DFT results

Within PBEsol, Fe8Mn3Si5 [Pm-3m] is found to have a B0 of 264 GPa. Within PET-MAD-S 1.6 (machine-learned potential), MoHfS2TeSe [Imm2] is found to have a B0 of 45 GPa. ZrNbN [P4/nmm] was studied in PBEsol, where its B0 equals 215 GPa. Within PBEsol, Sc4AsSe4 [I4/m] is found to have a B0 of 68 GPa. Within MACE-MPA-0 (machine-learned potential), Mg4Ge2SnSiN8 [C2] is found to have a B0 of 138 GPa. Within PBEsol, Al4SnInNi8Y2 [C2/m] is found to have a B0 of 101 GPa. Os6WCr [P-3m1] was studied in MACE-MPA-0 (machine-learned potential), where its B0 equals 386 GPa. Within PET-OMat-S (machine-learned potential), Ta3TiP4 [C2] is found to have a B0 of 194 GPa. Pt5W [R32] was studied in EAM (force field), where its B0 equals 229 GPa. SrZnSn2 [P21/m] was studied in PBEsol, where its B0 equals 47 GPa. Within PBEsol, CuSc2Ge2 [C2/m] is found to have a B0 of 108 GPa. Within rVV10, TaHf3S2Se6 [P2/m] is found to have a B0 of 38 GPa. Au6PdCo2 [C2/m] was studied in r2SCAN, where its B0 equals 154 GPa. GeSeTe [P21/m] was studied in rVV10, where its B0 equals 27 GPa. Within PET-MAD-S 1.6 (machine-learned potential), GaIn4As2Sb3 [I-4m2] is found to have a B0 of 48 GPa. Cu9Ag [C2/m] was studied in PBEsol, where its B0 equals 161 GPa.